Simulation summary

β-silicon nitride, Ba_Si / DD-RSH-CAM (remark: this charge state isn't settled) / nearest-neighbour Ba–N distance, charge state +3 2.48 Å / magnitude of the Ba displacement from its lattice site for defect charge +3 1.36 Å / nearest-neighbour Ba–N distance, charge state -1 2.43 Å / magnitude of the Ba displacement from its lattice site for defect charge -1 2.27 Å / nearest-neighbour Ba–N distance, charge state -2 2.41 Å / magnitude of the Ba displacement from its lattice site for defect charge -2 2.25 Å
gas-phase ion-pair formation e⁻ + NEtMe → MeN=CH2⁺ + CH3⁻ + e⁻, parent molecule: ethylmethylaminyl radical / ωB97M-V//ωB97X-D3(BJ) (remark: not checked against measurements) / thermochemical threshold at 0 K 9.97 eV
HfCp2Cl2 adsorbed on diamond(100)-(2×1), with one H on each dimer atom, intact molecule, surface coverage 0.99 nm^-2 / r²SCAN+rVV10 / net charge of the adsorbed species by Bader partitioning -0.01 e / ΔE_vac on adsorption 0.34 eV
AlH2(a) → AlH(a) + H(a) on the Mo(110) facet / optB88-vdW//rev-vdW-DF2 (remark: this method puts whole depositions too far uphill) / reaction energy at infinite separation of the adsorbed species -0.15 eV
bare (100) face of TiC, MoF6 adsorbed, in-plane cell area 1.21 nm² / r²SCAN+rVV10 (remark: not checked against measurements) / energy of molecular adsorption, with negative values meaning bound -2.95 eV
gas-phase dipolar dissociation e⁻ + ZrCl4(CO) → ZrCl4⁻ + CO⁺ + e⁻ / B2GP-PLYP-D3(BJ)//ωB97X-D3(BJ) (remark: not checked against measurements) / thermochemical threshold at 0 K 12.78 eV
the gas-phase dissociative ionization e⁻ + BMe2(OSiH3) → BMe(OSiH3)⁺ + CH3 + 2 e⁻ / CCSD(T)//ωB97X-D3(BJ) (remark: not checked against measurements) / thermochemical threshold at 0 K 9.88 eV
TiBr4 adsorbed on Si-terminated TiSi(210) (axes b < c < a) / rev-vdW-DF2 / adsorption-induced change in zero-point energy 0.01 eV / net charge of the adsorbed species by Bader analysis -0.88 e / work function change upon adsorption at one adsorbate per 0.97 nm² 0.37 eV / top harmonic vibrational frequency of the adsorbed species 269 cm^-1
tetragonal MoSi2 (molybdenum disilicide) (space group #139), unsupported nanowire of diameter 1.65 nm with its axis along [100], made, Mo17Si34 per period, 51 atoms in total / PBEsol + non-self-consistent spin-orbit coupling on rescaled r²SCAN geometries (remark: functionals differ widely on its moments; its moments gain little, and may vanish with more k-points) / g(EF), electronic density of states per atom at the Fermi level 0.442 states/(eV atom)
RhF2 on the mixed aluminum/rhodium-terminated RhAl (110) surface / rev-vdW-DF2 (remark: this method missed its lab check) / formation energy E_f with respect to solid rhodium and gaseous HF and H2 -0.24 eV
polar orthorhombic (Pca21) HfO2 with Sm on 6.25% of the cation sites and compensating vacancies on 1.56% of the O sites, 0 GPa, Hf30Sm2O63 quasirandom supercell, single configuration, single domain, 1-axis on the long axis, 3-axis on the polarization vector as defined from cubic fluorite / DFT-HSE06 (remark: not checked against measurements) / C44 92 GPa / C55 77 GPa / C66 117 GPa
monoclinic hafnium oxide, C_O, O site in a shell of 4 Hf, mean radius 2.20 Å, charge states 0 and -1 with net moments of 0 μB and 1 μB respectively / DFT-r2SCAN (remark: one charge is never the lowest (negative U); the spin is unsure; a lower electronic state was found; the carrier changes its orbital on the way; one vibration describes it poorly; the host also self-traps holes; from an extrapolated curve; such barriers missed their lab check, and real ones can be far lower) / classical h⁺ capture barrier (CCD curve crossing, q_initial = -1) 0.01 eV
amorphous indium-zinc oxide (2:1 In:Zn), O atom (bonded to 2 In and 2 Zn at 2.03 to 2.17 Å), quenched, defect-free, sample ID 2 / DFT-r2SCAN (remark: such values missed their lab check; a learned potential made the glass) / NQCC C_Q for ¹⁷O -3.39 MHz / asymmetry parameter η of the electric field gradient tensor 0.77
thermal ALD of Ru on Ru(0001) from Ru(C2H5)Cp(CO)2, then HCHO, doses: 10 Pa for 2 s then 100 Pa for 10 s, with 5 s purges / a mean-field microkinetic model on r²SCAN+rVV10//rev-vdW-DF2 (worse than guessing on published processes) (remark: this model missed its lab check; the model has no sink for the precursor's carbon, so any that stays limits growth; no growth of Ru, with solid C favoured; that may be false, as this functional puts deposition too far uphill) / net growth per cycle (GPC) of Ru at 200 °C 0.00 atoms/nm² / net growth per cycle (GPC) of Ru at 300 °C 0.00 atoms/nm² / net growth per cycle (GPC) of Ru at 400 °C 0.00 atoms/nm²
aqueous cleavage of the Si-Si bond of SiH(OSiH3)2-SiH3 (a cluster model of silicon's native oxide) by HF, plus 3 explicit H2O, etchant conc. 1 M, proceeding associatively / PBE0-D3(BJ)/SMD//B3LYP-D4 (remark: this method missed its lab check; in ωB97M-V/SMD it lies below a neighboring minimum, so is no barrier from that side) / ΔG‡ of TS3 (step with 2 H transfers) with respect to the separated reactants at 25 °C 66.5 kJ/mol
a-InGaZnO4, O atom (bonded to 2 In and 1 Ga; 3.03 Å from the defect) at interstitial H (charge -1; as H on metal; nearest metals Zn at 1.6 Å, Zn at 1.7 Å, Ga at 2.5 Å, Ga at 2.8 Å and In at 3.5 Å) / HSE06 on r²SCAN geometries (remark: such values missed their lab check; a learned potential made the glass; usually not the lowest form at this charge; includes a lasting rearrangement of the glass) / NQCC C_Q for ¹⁷O 5.76 MHz